Calculated properties

nitrogen on the oxygen site near the interface of a-Al2O3 on a-InGaZn4O7, 2.2 Å into the amorphous InGaZn4O7 from interface 1, at a site bonded to 4 Zn by r2SCAN (remark: one site in one model; includes a wider rearrangement of the stack; not converged with the cell's size; the same calculation in HSE06 missed its lab check) => U_eff (q = +4) 0.25 eV, U_eff (q = +3) -0.15 eV, U_eff (q = +2) 0.26 eV, U_eff (q = +1) -0.56 eV